Calculations on rhombohedral Ru2GeO (R3m) with DFT (LDA) yield a mean atomic volume of 13 Å^3/atom.

Calculations on rhombohedral MgCdO2 (R3m) with DFT (LDA) yield a ΔHf of -2.0 eV/atom.